{"formula": "Au3AsS4", "sg": "I-42m", "case": "(105)-oriented surface", "xc": "r²SCAN", "remark": "perhaps lowered by a distortion", "surface energy γ [J/m²]": 0.00}
{"formula": "Ru7B3", "sg": "P63mc", "case": "(10-11) surface", "xc": "r²SCAN", "surface energy γ [J/m²]": 2.88}